diamond-cubic Ge in Fd-3m, Ga on Ge's site next to N on Ge's site, at the measured lattice, charge -1, spin 1/2, about C3v symmetry, nucleus: Ge with 1 N at 2.08 Å and 3 Ge at 2.50 Å, with the most spin, mean of 3 alike by DD-PBE0 on HSE06 geometries (remark: the cell is far too small for this state; sensitive to the k-mesh; the isotropic part lacks core polarization) => isotropic ⁷³Ge hyperfine constant -56.5 MHz, b(⁷³Ge) (hyperfine tensor with A∥ = a + 2b) -1.84 MHz